Q: What does r2SCAN+rVV10//rev-vdW-DF2 give for the reaction Si(CH3)3* → Si(CH3)2* + CH3* on W(110) (remark: the same calculation in rev-vdW-DF2 missed its lab check)?
A: The activation barrier from the adsorbed reactant is 0.51 eV.

Task: estimate the PBE0-D3(BJ)//ωB97X-D3(BJ) result for gaseous PtHMe3 (name: hydridotrimethylplatinum) (remark: not checked against measurements).
Answer: vertical ionization energy 8.24 eV, adiabatic ionization energy 7.62 eV, vertical electron affinity 0.52 eV, adiabatic electron affinity 1.50 eV and anion vertical detachment energy 2.47 eV

Task: estimate the r2SCAN+rVV10//rev-vdW-DF2 result for the reaction MoH2Cp2* → MoHCp2* + H* on Mo(110) precovered with 4.6 NH per nm² (1.75 nm² cell) (remark: the same calculation in rev-vdW-DF2 missed its lab check on clean surfaces' barriers).
Answer: activation barrier from the adsorbed reactant 0.20 eV and energy of the transition state relative to the gas-phase reactant -4.00 eV

Task: estimate the r2SCAN+rVV10 on r2SCAN geometries result for an extra Cu atom in amorphous As2Se3 (charge +1, mean over cells) (remark: the same calculation in r2SCAN missed its lab check; a learned potential made the glass; the guest binds to a flaw of the glass in some cells).
Answer: barrier to migrate 10 Å from its lowest site 0.79 eV

Task: estimate the HSE result for an O vacancy near the interface of orthorhombic Hf0.5Zr0.5O2(100) on amorphous SiO2 (5.9 Å into the orthorhombic Hf0.5Zr0.5O2 from interface 1, at a site bonded to 1 Hf + 2 Zr) (remark: one site in one model; this method missed its lab check).
Answer: vertical level above valence band of orthorhombic Hf0.5Zr0.5O2 (charge -1 to -2) 5.87 eV, relaxation energy after the vertical transition (charge -1 to -2) 0.73 eV, vertical level above valence band of orthorhombic Hf0.5Zr0.5O2 (charge -2 to -1) 4.31 eV, relaxation energy after the vertical transition (charge -2 to -1) 0.83 eV and mass-weighted displacement ΔQ between the charge states (-1/-2) 2.7 amu^½ Å

Q: What does a collision-limit estimate on ωB97M(2)//PBE0-D3(BJ) give for the gas-phase reaction ZnH(OiPr) → ZnH + OiPr (remark: not checked against measurements)?
A: The log10 of an upper bound on the high-pressure rate constant in s⁻¹ (200 °C) is -24.0, the log10 of an upper bound on the high-pressure rate constant in s⁻¹ (300 °C) is -16.7 and the log10 of an upper bound on the high-pressure rate constant in s⁻¹ (400 °C) is -11.5.

Q: What does r2SCAN ΔSCF on r2SCAN+rVV10 geometries give for a C atom (in C2H6Si; bonded to 3 H and Si; one of 2 alike) of reacted SiMe3Cl (split into C2H6Si (on Rh), CH3 (on Rh) and Cl (on Rh)) on clean Rh(111) (adsorbed at a surface density of 1.01 × 10¹⁴ per cm²) (remark: its lab check passed, but had no case like this; other products may be lower)?
A: The core-level C 1s binding energy (from the Fermi level, calibrated to one measured line) is 283.53 eV.

Task: estimate the HSE result for Zn-Ge co-doped wurtzite GaN with 16.7% Zn and 16.7% Ge on the cation sites (single-domain, fully relaxed Ga32Zn8Ge8N48 supercell, one special quasi-random structure) (remark: not checked against measurements).
Answer: piezoelectric constant e33 0.68 C/m², piezoelectric constant e31 -0.39 C/m², piezoelectric constant e15 -0.27 C/m² and piezoelectric constant e31,f of a clamped film -0.56 C/m²

Task: estimate the LAK on r2SCAN geometries result for an In atom (bonded to 5 O; 3.37 Å from the defect) at interstitial H (charge -1; as a hydroxyl; nearest metals Ga at 2.4 Å, In at 2.5 Å, Ga at 3.0 Å, In at 3.3 Å and Ga at 3.3 Å) in amorphous mixed oxide of indium, gallium and zinc in the atomic proportions 1:2:1 (remark: such values missed their lab check, which had only other elements; a learned potential made the glass; metals trap two of the electrons, and in HSE06 such forms are almost never as stable as charge +1; includes a lasting rearrangement of the glass).
Answer: quadrupole coupling C_Q of ¹¹⁵In -161 MHz

Task: estimate the PBEsol ΔSCF on r2SCAN geometries result for the complex formed by a nitrogen atom occupying an oxygen lattice site and a tin atom occupying a zinc lattice site in ZnO (charge +1, atom: Sn with 1 N at 1.97 Å and 3 O at 2.00 to 2.02 Å, part of the defect) (remark: such values missed their lab check, which had only other elements).
Answer: core-level Sn 3d binding-energy shift (relative to Sn on Zn's site at charge +2) -0.93 eV

Task: estimate the CCSD(T)//PBE0-D3(BJ) result for the gas-phase reaction SnCl4(AsH3) → SnCl4 + AsH3 (remark: not checked against measurements; a ligand is only loosely held).
Answer: bond dissociation enthalpy at 298 K 5.7 kJ/mol

Task: estimate the HSE result for aluminum on the nitrogen site in AlN (charge 0, spin 1, about C3v symmetry, nucleus: N with 4 Al at 1.86 to 1.92 Å, 3.4 Å from the atom with the most spin, mean of 3 alike).
Answer: net p spin on the atom (in its PAW sphere) 0.012 electrons

Q: What does HSE06+rVV10 on r2SCAN+rVV10 geometries give for one Zr atom on free-standing graphene with a six-atom hole (one ring) whose 6 rim atoms each carry one H (remark: not checked against measurements)?
A: The barrier to pass through the sheet from where it lands is 0.96 eV.

Q: What does DD-PBE0 give for amorphous InGaZnO4 with one O atom replaced by F (O site with d(O–Ga) = 1.92 Å and d(O–Zn) = 1.94, 1.99, 2.06 Å in the defect-free cell, εF at CBM, μ = ½E(F2) and ½E(O2)) (remark: a learned potential made the glass; not checked against measurements; one site in one model)?
A: The formation energy (charge +1) is 0.07 eV and the formation energy (charge -1) is 0.84 eV.

Q: What does GGA-PBEsol give for the Σ5 (210)[001] symmetric tilt grain boundary in fcc Al (remark: not checked against measurements)?
A: The work of separation is 1.81 J/m².

Task: estimate the r2SCAN+rVV10 result for wurtzite-type Ga0.75Sc0.25N with indium substituted on 2.08% of the cation sites (fully relaxed, one Ga35Sc12InN48 SQS, uniform switching through the layered hexagonal (P6_3/mmc) structure).
Answer: mean travel of the anions relative to the cations 1.220 Å and effective charge of an anion over its travel -3.00 e

Task: estimate the r2SCAN with spin–orbit coupling + Boltzmann transport result for ReBe2 (space group P63/mmc, hexagonal) (remark: the same calculation in r2SCAN missed its lab check).
Answer: electron mean free path at 295 K, as ρλ over the phonon-limited resistivity (along a) 6.02 nm, electron mean free path at 295 K, as ρλ over the phonon-limited resistivity (along c) 6.09 nm, current-weighted electron mean free path at 295 K (along a) 6.42 nm and current-weighted electron mean free path at 295 K (along c) 6.68 nm

Task: estimate the r2SCAN+rVV10 result for the reaction O-H* + O-Ru(C5H5)* → (O)2Ru* + CpH (later ligand exchange; following O-H* + RuCp2 → O-Ru(C5H5)* + CpH; the grafted Ru is bonded to one O and one OH of the surface) on a-SiO2 with 4.1 OH/nm² (lateral cell area of 1.45 nm²) (remark: one patch of a glass that a learned potential made).
Answer: zero-point correction to the activation barrier -0.11 eV

Q: What does r²SCAN give for the complex formed by substitutional gold and hydrogen at an interstitial site in Si (spin state with total moment 1 μB for defect charge -1 and 0 μB for defect charge -2) (remark: one charge would lose its carrier to a band; such values missed their lab check)?
A: The emission width at 0 K (hole capture at charge -2) is 0.05 eV.

Q: What does transition-state theory on optB88-vdW//r2SCAN+rVV10 (no better than guessing on published processes) give for the initial uptake of (2,4-dimethylpentadienyl)(ethylcyclopentadienyl)ruthenium after the inhibitor pyridine (100 Pa; a full layer wherever it stays) on bare TiN(100) versus amorphous Si3N4 with 4.3 NH2 and 4.3 NH per nm² (precursor at 10 Pa) (remark: r2SCAN+rVV10 missed its lab check on sticking probabilities; first steps on ideal surfaces, not a film's selectivity; one patch of a glass that a learned potential made; the slab has a lower form; this approach missed its lab check on selectivity; uptake on Si3N4 may be too low; uptake on TiN(100) may be too low)?
A: The log10 of the uptake rate on TiN(100) over that on Si3N4 (250 °C) is -57.1 and the log10 of the uptake rate on TiN(100) over that on Si3N4 (350 °C) is -49.0.

Task: estimate the CCSD(T)//PBE0-D3(BJ) result for the gas-phase reaction cyclo[C(CH(CH3)2)CH2CH2C(CH3)CHCH] → cyclo[C(CH(CH3)2)CHCH2C(CH3)CHCH] + H (remark: not checked against measurements).
Answer: reaction enthalpy at 298 K 320.5 kJ/mol

Q: What does r2SCAN ΔSCF on r2SCAN+rVV10 geometries give for an O atom (bonded to O, and to 2 Co of the surface) of intact adsorbed O2 on clean Co(0001) (adsorbed at a surface density of 1.19 × 10¹⁴ per cm²) (remark: not checked against measurements; at best metastable, as a reacted form is lower)?
A: The core-level O 1s binding-energy shift (relative to O bonded to 2 H in gaseous H2O, after adding the adsorbate-free surface's work function) is -4.14 eV, the initial-state part of the O 1s shift (relative to O bonded to 2 H in gaseous H2O, after adding the adsorbate-free surface's work function) is 2.13 eV and the final-state (screening) part of the O 1s shift (relative to O bonded to 2 H in gaseous H2O, after adding the adsorbate-free surface's work function) is -6.27 eV.

Task: estimate the RPBE//rev-vdW-DF2 result for the elementary step TiF4* + AlCl3* → AlCl3F* + TiF3* on the Al-terminated (110) surface of γ-TiAl (remark: this method puts whole depositions too far uphill; may include the slab's own magnetism).
Answer: reaction energy (each species adsorbed separately) 0.82 eV

Q: What does ωB97M(2)//PBE0-D3(BJ) give for the gas-phase reaction [InEtCl2]2 → 2 InEtCl2?
A: The dissociation enthalpy at 298 K is 139.5 kJ/mol.

Q: What does r2SCAN-D4/SMD//B3LYP-D4 with no outer waters and a literature proton hydration energy give for the aqueous half-reaction [Mn(NH3)(H2O)5]³⁺ + H2O + e⁻ ⇌ [Mn(NH3)(H2O)6]²⁺ (remark: the same calculation in ωB97M-V/SMD missed its lab check; the method's mean absolute error on like measurements is 0.26 V)?
A: The standard reduction potential vs SHE is 1.28 V.

Q: What does r2SCAN+rVV10 give for Co-substituted m-phase HfO2 (P21/c) with a Co cation fraction of 6.25% and a compensating O-vacancy fraction of 3.12% (unstressed, disorder represented by a single Hf30Co2O62 quasirandom cell)?
A: The mean static permittivity (at fixed strain) is 16.8, the lowest principal static permittivity (at fixed strain) is 14.1, the middle principal static permittivity (at fixed strain) is 17.7 and the highest principal static permittivity (at fixed strain) is 18.5.

Task: estimate the RPBE ΔSCF on r2SCAN+rVV10 geometries result for an N atom (in N2; bonded to N, and to Ru of the surface) of reacted N2O (split into N2 (on Ru) and O (on Ru)) on clean Ru(0001) (adsorbed at a surface density of 0.99 × 10¹⁴ per cm²) (remark: not checked against measurements; other products may be lower).
Answer: core-level N 1s binding-energy shift (relative to N bonded to N in gaseous N2O, after adding the adsorbate-free surface's work function) -3.26 eV

Task: estimate the optB88-vdW//rev-vdW-DF2 result for SiH3 adsorbed on Ni/Si-terminated NiSi(111) precovered with 1.3 (Cp) per nm² (1.54 nm² cell) (remark: the same calculation in rev-vdW-DF2 missed its lab check on clean surfaces).
Answer: formation energy (against SiH4(g) and H2(g)) -0.94 eV

Q: What does B2GP-PLYP-D3(BJ)//ωB97X-D3(BJ) give for the gas-phase dissociative ionization e⁻ + Mo(NtBu)2(NMe2)2 → Mo(NtBu)(NMe2)2⁺ + NtBu + 2 e⁻ (remark: not checked against measurements)?
A: The thermochemical threshold energy at 0 K is 10.77 eV.

Task: estimate the RPBE on rescaled r2SCAN geometries result for fluorine trapped by the rhodium vacancy in RhAl (space group Pm-3m, cubic) (F adjacent to 2 Al, relative to the defect-free crystal and gas-phase F2, pure Rh as reservoir for the removed Rh) (remark: not checked against measurements).
Answer: solution energy (without zero-point energy) 0.23 eV and solution energy (with zero-point energy from r2SCAN) 0.24 eV

Q: What does HSE give for N on O's site in rhombohedral LaAlO3 (space group R-3c) (in its lowest form at each charge) (remark: rough, as the host's stress is far from linear; the supercell may bias an open shell's anisotropy; not checked against measurements)?
A: The lowest principal value of the elastic dipole (positive if it expands the crystal) (charge 0) is -0.3 eV, the middle principal value of the elastic dipole (positive if it expands the crystal) (charge 0) is 3.8 eV and the highest principal value of the elastic dipole (positive if it expands the crystal) (charge 0) is 5.8 eV.

Task: estimate the LAK on r2SCAN geometries result for an O atom (bonded to 3 Ga at 1.86 to 1.89 Å) in amorphous indium gallium oxide with an atomic In:Ga ratio of 1:5 (pristine, quenched model 1) (remark: such values missed their lab check; a learned potential made the glass).
Answer: quadrupole coupling C_Q of ¹⁷O 4.67 MHz